bare α-quartz SiO2(0001), closed by siloxane bridges, etch step (*O)2SiF2 + H2O(g) → (*O)SiF2(OH) + *OH (H2O breaking the Si-O back bond; once the site has reacted with 2 HF), 1.44 nm² cell by r2SCAN+rVV10 (remark: not checked against measurements) => adsorption energy before reaction (negative if bound) -0.35 eV, reaction energy (from the separated reactants to the product) -0.21 eV, reaction energy (from the separated reactants to the product, at the best site found) -0.34 eV
the reaction Ir(hfac)(CO)* → Ir(CO)* + hfac* on Ir(100), hfac: hexafluoroacetylacetonate by r2SCAN+rVV10//rev-vdW-DF2 (remark: this method puts whole depositions too far uphill; a bond is so stretched that an adsorbate may be little more than its pieces) => reaction energy (each species adsorbed separately) -0.04 eV
Al3Ru2 in I4/mmm by PBEsol + non-self-consistent spin-orbit coupling on rescaled r2SCAN geometries (remark: not checked against measurements) => bulk ballistic conductance per area at 300 K (along [010]) 0.491 ×10¹⁵ S/m²
non-crystalline In-Ga oxide of metal composition In:Ga = 1:1, O atom (bonded to 2 In and 1 Ga; 2.67 Å from the defect) at an O vacancy holding two H (charge +2; as one H on metal and a hydroxyl; the missing O was bonded to 3 In and 1 Ga; nearest metals In at 2.0 Å, In at 2.2 Å, Ga at 2.4 Å, In at 2.8 Å and In at 3.8 Å) by r²SCAN (remark: not checked against measurements; a learned potential made the glass; without the cell's charged background, about 0.2 eV higher per unit of positive charge; with the core hole its sign may differ) => initial-state O 1s binding-energy shift (relative to its element's mean in the defect-free film) 0.21 eV, initial-state O 1s binding-energy shift (relative to the same atom without the defect) 0.02 eV
Si vacancy with 2 N in place of 2 C beside it near the interface of SiO2 on the polar faces of 4H-SiC, 3.2 Å inside 4H-SiC from interface 1, SiO2/4H-SiC on the (0001) Si face by r²SCAN (remark: one site in one model; the same calculation in HSE06 missed its lab check) => transition level above valence band of 4H-SiC (-1/-2) 1.84 eV
FeCl2 in its bulk form in C2/m, etch reaction FeCl2(s) + 2 HI(g) → FeI2(g) + 2 HCl(g) by rev-vdW-DF2//r2SCAN+rVV10 (remark: only r2SCAN+rVV10 has a lab check's verdict) => overall reaction energy per atom removed 1.69 eV
bixbyite In2O3 in Ia-3, F_i–Zn_In pair, charge -1, spin 1/2, on the In site with 6 O at a mean 2.18 Å, about C1 symmetry, nucleus: In with 6 O at 2.13 to 2.27 Å, 2.27 Å from the atom with the most spin by DD-PBE0 on HSE06 geometries => quadrupole coupling eQVzz/h of ¹¹⁵In 94.0 MHz, net spin on the atom (in its Voronoi cell) -0.004 electrons
clean nickel (111) surface, ordered monolayer of the alkyne C14H26 (R-C≡CH → RCC* + ½ H2, R = dodecyl) by r2SCAN+rVV10 on rev-vdW-DF2 geometries (remark: not checked against measurements; a small difference, which magnifies errors) => reaction energy per added molecule (on going from 3.85 to 4.81 per nm², negative if favourable) -3.1 eV, reaction energy per added molecule (on going from 4.81 to 5.50 per nm², negative if favourable) -3.0 eV